First-principles data

A neutral Sc_Ga center in Sc3RhGa2 (No. 123) (24-atom cell) was studied in SOGGA, where its electronic DOS in a window of about ±0.4 eV centered on the Fermi energy equals 0.754 states/eV per atom. Within PBEsol, Sr2PdGa3 (No. 187) is found to have a second-order elastic constant C33 of 47.56 GPa, a second-order elastic constant C44 of 26.01 GPa, a ν_VRH of 0.281, a longitudinal acoustic velocity (polycrystalline average) of 3.880 km s⁻¹, a transverse wave speed cT in a polycrystalline solid of 2.142 km s⁻¹ and a Debye temperature from elastic constants of 244.6 K. Within PBEsol, a neutral V_P center (next to 2 Al and 2 Ga) in Ga4Al2N3P3 (No. 3) (24-atom cell, from the pure elements) is found to have a formation enthalpy of 1.27 eV. A N_O center in scheelite-type CaMoO4 (No. 88) (12.5% N) was studied in r2SCAN (remark: doubtful: two programs disagree under PBEsol), where its largest on-site spin moment equals 0.536 μ_B.